Computed values

Er5P4S [I4/m, No. 87] by r²SCAN → phonon-limited resistivity at 300 K 15.4 μΩ cm
Sc3Ni2Si3 [Cmcm] by r²SCAN → phonon-limited resistivity at 300 K 41.5 μΩ cm
Al4ZrC4 [P-3m1, No. 164] by GGA-PBEsol → phonon-limited resistivity at 300 K 56.8 μΩ cm
AlB2 [P6/mmm, No. 191] by r²SCAN → phonon-limited resistivity at 300 K 4.0 μΩ cm
CoSrSi [P4/nmm, No. 129] by GGA-PBEsol → phonon-limited resistivity at 300 K 19.1 μΩ cm
Sc3AgS [Pnma] by r²SCAN → phonon-limited resistivity at 300 K 96.0 μΩ cm
Ni3Tb2Si5 [Ibam, No. 72] by r²SCAN → phonon-limited resistivity at 300 K 22.8 μΩ cm
Cu4Y3Si4 [Immm, No. 71] by r²SCAN → phonon-limited resistivity at 300 K 19.9 μΩ cm
RhNi3Si4 [Pm, No. 6] by r²SCAN → phonon-limited resistivity at 300 K 37.5 μΩ cm
IrZr3N [Cmcm, No. 63] by r²SCAN → phonon-limited resistivity at 300 K 45.1 μΩ cm
OsTm3 [Pnma, No. 62] by r²SCAN → phonon-limited resistivity at 300 K 106.8 μΩ cm
ZnTi4N2 [Cmcm, No. 63] by r²SCAN → phonon-limited resistivity at 300 K 29.9 μΩ cm
IrNiSi [Pnma, No. 62] by r²SCAN → phonon-limited resistivity at 300 K 49.4 μΩ cm
Sc2ZrN2 [Immm] by GGA-PBEsol → phonon-limited resistivity at 300 K 19.7 μΩ cm
Heusler AlPd2Sc [Fm-3m, No. 225] by r²SCAN → phonon-limited resistivity at 300 K 19.6 μΩ cm
Ag3Hg [P63/mmc] by r²SCAN → phonon-limited resistivity at 300 K 5.3 μΩ cm
Ti2Pd3Pt3 [P63/mmc] by r²SCAN → phonon-limited resistivity at 300 K 23.2 μΩ cm
AlTi3C2 MAX phase by r²SCAN → phonon-limited resistivity at 300 K 16.9 μΩ cm; vs observed: resistivity 39 μΩ cm (polycrystal, 95.3% dense, pressureless sintered)
Pt2RhGe [Fmmm] by GGA-PBEsol → phonon-limited resistivity at 300 K 53.3 μΩ cm
Ru2V2Ge [R-3m, No. 166] by r²SCAN → phonon-limited resistivity at 300 K 17.8 μΩ cm
La4Pt3 [R-3c] by r²SCAN → phonon-limited resistivity at 300 K 186.9 μΩ cm
Rh6Sr2P5 [I4/mmm, No. 139] by r²SCAN → phonon-limited resistivity at 300 K 33.2 μΩ cm
Nb2S [P4/nmm, No. 129] by r²SCAN → phonon-limited resistivity at 300 K 64.6 μΩ cm
Al4MgCa [F-43m, No. 216] by r²SCAN → phonon-limited resistivity at 300 K 11.7 μΩ cm
Sc6N5 [C2/m, No. 12] by r²SCAN → phonon-limited resistivity at 300 K 19.1 μΩ cm
ThSbTe [P4/nmm, No. 129] by r²SCAN → phonon-limited resistivity at 300 K 29.2 μΩ cm
Sc3CO2 [C2/c] by r²SCAN → phonon-limited resistivity at 300 K 13.1 μΩ cm
Al3IrSc3Ge2 [P-62m, No. 189] by r²SCAN → phonon-limited resistivity at 300 K 42.0 μΩ cm
Lu3SeS2 [P-3m1] by r²SCAN → phonon-limited resistivity at 300 K 51.0 μΩ cm
CuIr4 [R-3m, No. 166] by r²SCAN → phonon-limited resistivity at 300 K 7.8 μΩ cm
ZnLaC [C2/m, No. 12] by GGA-PBEsol → phonon-limited resistivity at 300 K 67.9 μΩ cm
BiSc2O [P4/nmm, No. 129] by r²SCAN → phonon-limited resistivity at 300 K 42.0 μΩ cm